rhombohedral Al₂O₃(011̄2) on top of body-centered cubic W(100); r2SCAN+rVV10 (remark: this method missed its lab check); bulk static εr of the film material along the surface normal: 9.78; optical dielectric constant of the film's bulk crystal along the film normal: 3.11
R-3m YOF(0001) on Fm-3m Pt(100); r2SCAN+rVV10 (remark: this method missed its lab check); bulk static εr of the film material along the surface normal: 11.3; optical dielectric constant of the film's bulk crystal along the film normal: 3.11
I41/amd ZrSiO4(110) on Im-3m W(110); r2SCAN+rVV10 (remark: this method missed its lab check); bulk static εr of the film material along the surface normal: 12.5; optical dielectric constant of the film's bulk crystal along the film normal: 3.83
P3221 SiO2(10-10) on Fm-3m Pd(111); r2SCAN+rVV10 (remark: this method missed its lab check); bulk static εr of the film material along the surface normal: 4.51; optical dielectric constant of the film's bulk crystal along the film normal: 2.43
Ta₂O₅(111) on top of Ni(110); r2SCAN+rVV10 (remark: this method missed its lab check); bulk static εr of the film material along the surface normal: 26.0; optical dielectric constant of the film's bulk crystal along the film normal: 5.01
trigonal GeO₂(101̄0) on top of Nb(110); r2SCAN+rVV10 (remark: this method missed its lab check); bulk static εr of the film material along the surface normal: 6.02; optical dielectric constant of the film's bulk crystal along the film normal: 2.99
Pnma LaScO3(100) on Im-3m Mo(110); r2SCAN+rVV10 (remark: this method missed its lab check); bulk static εr of the film material along the surface normal: 28.2; optical dielectric constant of the film's bulk crystal along the film normal: 4.65
P63/mmc BN(0001) on Fm-3m NiSi2(111); r2SCAN+rVV10 (remark: this method missed its lab check); bulk static εr of the film material along the surface normal: 3.34; optical dielectric constant of the film's bulk crystal along the film normal: 2.77
cubic LaAlO₃(110) on top of HfN(100); r2SCAN+rVV10 (remark: this method missed its lab check); bulk static εr of the film material along the surface normal: 29.5; optical dielectric constant of the film's bulk crystal along the film normal: 4.48
monoclinic HfZrO₄(001) on top of Ta(100); r2SCAN+rVV10 (remark: this method missed its lab check); bulk static εr of the film material along the surface normal: 19.9; optical dielectric constant of the film's bulk crystal along the film normal: 4.82
MgO(100) on top of TiC(100); r2SCAN+rVV10 (remark: this method missed its lab check); bulk static εr of the film material along the surface normal: 9.38; optical dielectric constant of the film's bulk crystal along the film normal: 3.01
MgAl₂O₄(110) on top of FeCo(110); r2SCAN+rVV10 (remark: this method missed its lab check); bulk static εr of the film material along the surface normal: 7.88; optical dielectric constant of the film's bulk crystal along the film normal: 2.94
I-42m Zr3GeO8(001) on Fm-3m NbN(100); r2SCAN+rVV10 (remark: this method missed its lab check); bulk static εr of the film material along the surface normal: 15.7; optical dielectric constant of the film's bulk crystal along the film normal: 4.56
P63/mmc BN(0001) on Fm-3m Pt(111); r2SCAN+rVV10 (remark: this method missed its lab check); bulk static εr of the film material along the surface normal: 3.34; optical dielectric constant of the film's bulk crystal along the film normal: 2.77
SiO₂(101) (P4₁2₁2) on top of WC(112̄0); r2SCAN+rVV10 (remark: this method missed its lab check); bulk static εr of the film material along the surface normal: 4.01; optical dielectric constant of the film's bulk crystal along the film normal: 2.25
Y₂O₃(110) on top of Mo(110); r2SCAN+rVV10 (remark: this method missed its lab check); bulk static εr of the film material along the surface normal: 12.5; optical dielectric constant of the film's bulk crystal along the film normal: 3.78